DFT results

We ran r2SCAN on HSE06 geometries on the O–vacancy complex (O(N)–Va(B)) in h-boron nitride (at the measured lattice, charge 0, spin 1, about C2v symmetry, nucleus: O with 2 B at 1.38 Å, part of the defect, 2.76 Å from the atom with the most spin) (remark: in a test radical the isotropic part was over 25% off the all-electron value) and found that its isotropic ¹⁷O HFCC is -22.3 MHz and its anisotropic ¹⁷O hyperfine coupling constant b (A∥ = a + 2b) is -4.07 MHz. When the reaction MoCp2Cl2* + H* → MoCpCl2* + CpH* on Mo(110) is calculated with RPBE//rev-vdW-DF2 (remark: the barrier may be far too high, as the path may not begin at the reactant's lowest pose; only an estimate, as no saddle converged; further bonds break past the saddle), the activation energy relative to the separately adsorbed reactants is 0.92 eV. When a Zn atom (neighbours O at 1.88, 1.96 and 2.02 Å; H at 1.68 Å; nearest metal Zn at 2.72 Å; 1.68 Å from the defect) at an O vacancy holding two H (charge +2; as one H on metal and a hydroxyl; the missing O was bonded to 1 In and 3 Zn; nearest metals Zn at 1.7 Å, In at 1.9 Å, Zn at 2.2 Å, Zn at 2.7 Å and In at 3.3 Å) in a-In-Zn-O (cation ratio In:Zn = 1:2) is calculated with LAK ΔSCF on r2SCAN geometries (remark: not checked against measurements; a learned potential made the glass; without the cell's charged background, about 0.2 eV higher per unit of positive charge), the Zn 2p core-level binding energy shift relative to the Zn average in the defect-free film is 0.64 eV. We ran ωB97M-V//r2SCAN+rVV10 on ZrCl4 on GaN(0001) where there are three F to every four outermost Ga atoms (coverage 0.95 per nm², intact) (remark: not checked against measurements; the slab has an unscreened polarization field; a bond of the surface opens) and found that its energy of adsorption, negative when adsorption is favorable is -3.16 eV.